Simulation summary

MgAuAl (space group F4̄3m, #216), lattice fixed to that of LuAuAl; DFT-PBE; mean distance to the nearest neighbour: 2.822 Å; mean distance from the Mg site to its 4 nearest neighbours: 2.822 Å
WCSe, two-dimensional structure, strained +3% along both in-plane axes; DFT-PBEsol; mean distance to the nearest neighbour: 2.051 Å; height between the outermost atoms: 3.985 Å; shortest distance from C to its first shell of neighbours: 2.006 Å; longest distance from C to its first shell of neighbours: 2.141 Å